Calculated properties

We ran PET-OMat-S (machine-learned potential) on Pt substituting for Ir in B2 IrAl in Pm-3m (1 in 16) and found that its ΔE_sub is 0.51 eV.

When VNi₂Zn₃ in P4/mmm is calculated with HISS, the volume per atom is 12.2 A^3/atom.